Calculated properties

| Compound | Symmetry | Case | Method | Remark | Result | experiment |
|---|---|---|---|---|---|---|
| Cu2SO5 | C2/m | P substituting for O (site 3 of 4), 1 in 20 | CAM-B3LYP | - | computed largest gap near EF 4.930 eV; computed energy gap between occupied and unoccupied states 4.930 eV; M_tot per cell 5 μ_B; largest local magnetic moment (spin contribution) 0.778 μ_B | - |
| Sn3PtSr3 | P-1 | germanium incorporated on the tin sublattice (next to 1 Pt and 1 Sn), 1 in every 12 substituted | DFT-r2SCAN | - | density of states N(E) averaged over approximately EF ± 0.4 eV 0.403 states/eV per atom | - |
| ordered AlP0.25As0.75 | P-4m2 | beryllium incorporated on the aluminum sublattice (next to 4 As), 1 in every 16 substituted | DFT-r2SCAN | - | ΔE_sub 1.6 eV | - |
| H-phase AlTi2C | - | iridium incorporated on the aluminum sublattice, 1 in every 8 substituted | r2SCAN+D3(BJ)-ATM | - | density of states N(E) averaged over approximately EF ± 0.4 eV 0.493 states/eV per atom | - |
| TaZrSr2O6 | P-1 | indium incorporated on the tantalum sublattice, 1 in every 4 substituted | DFT-HSE06 | doubtful: it includes the strain energy of another functional's geometry | ΔE_sub 1.3 eV | - |
| Pd7Ti3(100) surface | C2/m | film thickness 13.7 Å | DFT-HSE06 | - | computed VBM–CBM gap 0.0 eV | - |
| TaScMgO5 | Amm2 | nitrogen incorporated on the oxygen sublattice (site 2 of 6), 1 in every 30 substituted | DFT-HSE06 | - | cell parameter a 10.23 angstrom; unit-cell parameter b 3.885 angstrom; c-axis length 10.18 angstrom; average distance from the dopant site to its 4 nearest neighbors 2.215 angstrom; per-atom volume change ΔV/V0 0.498 % | - |
| Sn3IrLa(100) surface | I4mm | film thickness 4.8 Å | HSE12s | - | density of states N(E) averaged over approximately EF ± 0.2 eV 0.700 states/eV per atom | - |
| Al8HfSc3 | Cm | neutral aluminum vacancy (site 2 of 4), 36-atom supercell | DFT-PBEsol | - | density of states N(E) averaged over approximately EF ± 0.4 eV 0.599 states/eV per atom | - |
| TaSn2TiSe8 | C2/m | neutral tin-on-selenium antisite defect (site 3 of 4), 24-atom supercell | HSE06+D3(BJ) | - | density of states N(E) averaged over approximately EF ± 0.4 eV 0.272 states/eV per atom | - |
| tin(IV) sulfide | R-3m | - | RS-DDH | - | computed largest gap near EF 2.372 eV; computed energy gap between occupied and unoccupied states 2.372 eV | SnS2 (CdI2 type, P-3m1): band gap 2.21 eV (indirect, optical absorption) |
| Ag2Pd9Nb | P4/mmm | platinum incorporated on the palladium sublattice (site 1 of 4), 1 in every 18 substituted | DFT-HSE06 | - | ΔE_sub -0.3 eV | - |